* ScIn7O12 (space group C2/c): r2SCAN volume 13.0 Å³/atom
* Ag2Lu3Zn2 (space group I4/mmm), (107)-oriented surface: r2SCAN WF 3.79 eV